First-principles data

We ran PBEsol ΔSCF on r2SCAN+rVV10 geometries on a surface Hf atom (bonded to 5 O, and to F of the adsorbate; 0.9 Å below the adsorbate-free surface's top heavy atom; Hf-O 2.01 to 2.19 Å, Hf-adsorbate F 2.12 Å) beside reacted hexafluorobutadiene (split into C4F4 (on Hf and O) and 2 × F (on Hf)) on clean m-HfO2(001) (adsorbed at a surface density of 0.95 × 10¹⁴ per cm²) (remark: its lab check passed, but had no case like this; the surface is metastable, as it has a lower form; its calibration, in a metal, may not carry over; other products may be lower; less sure for a transition metal in a compound) and found that its Hf 4f7/2 core-level binding energy (CLBE, from the surface's pre-adsorption vacuum level, aligned to one measured peak) is 21.48 eV.
We ran r2SCAN ΔSCF on r2SCAN+rVV10 geometries on a Hf atom (in a molecule with no bond to the surface; bonded to 4 N) of intact adsorbed Hf(NMe2)4 on NH2/NH-terminated β-Si3N4(0001) with 6.0 NH2 nm⁻² and 6.0 NH nm⁻² (adsorbed at a surface density of 0.67 × 10¹⁴ per cm²) (remark: its lab check passed, but had no case like this; its calibration, in a metal, may not carry over; less sure for a transition metal in a compound) and found that its Hf 4f7/2 core-level binding energy (CLBE, from the surface's pre-adsorption vacuum level, aligned to one measured peak) is 19.61 eV.
When a Hf atom (in C11H25HfN3; bonded to 3 N and 5 C, and to O of the surface) of reacted HfCp(NMe2)3 (turned into C11H25HfN3 (with H2 from the slab, on O)) on hydroxylated β-Ga2O3(010) (5.8 terminal OH/nm², 5.8 bridging OH/nm²) (adsorbed at a surface density of 0.73 × 10¹⁴ per cm²) is calculated with HSE06 ΔSCF on r2SCAN+rVV10 geometries (remark: its lab check passed, but had no case like this; its calibration, in a metal, may not carry over; other products may be lower; less sure for a transition metal in a compound), the Hf 4f7/2 core-level binding energy (CLBE, from the surface's pre-adsorption vacuum level, aligned to one measured peak) is 21.15 eV.